* InGaZnO<sub>4</sub> (amorphous, low density, 4.75 g/cm³), Zn atom (bonded to 4 O; to 3 O without the defect; 3.01 Å from the defect) at interstitial H (charge +1; as a hydroxyl; nearest metals In at 2.6 Å, In at 2.7 Å, Zn at 3.0 Å, Zn at 3.6 Å and Zn at 3.8 Å): HSE06 on r2SCAN geometries (remark: such values missed their lab check; a learned potential made the glass) C_Q(⁶⁷Zn) -48.4 MHz